DFT results

| Crystal | System | Functional | Remark | Core-level As 3d binding-energy shift (relative to the mean line inside the In0.5Ga0.5As without the defect) [eV] |
|---|---|---|---|---|
| Al2O3 on As-terminated In0.5Ga0.5As(001) | As atom (bonded to 1 Al at 2.42 Å, 1 Ga at 2.45 Å and 1 In at 2.62 Å; 4.9 Å from the defect's centre; 0.7 Å into the In0.5Ga0.5As from the interface) at an O vacancy (charge 0; 1.0 Å into the amorphous Al2O3 from the interface) in a stack | HSE06 ΔSCF | atoms' shifts narrowly missed their lab check; one small model of the interface; the alloy is an ordered stand-in; includes a wider rearrangement of the stack | -0.42 |